DFT results

We ran r²SCAN on Ti6Sn2S (titanium tin sulfide) [P-62m] and found that its unscreened free-carrier plasma energy ħω_p is 2.46 eV, its unscreened plasma energy (minimum over polarisation directions) is 1.66 eV, its energy of the lowest plasmon mode is 18.16 eV, its plasmonic figure of merit −ε′/ε″ at 633 nm is 0.19, its solar energy absorption of an opaque layer is 43 % and its VLT (10 nm film) is 26 %.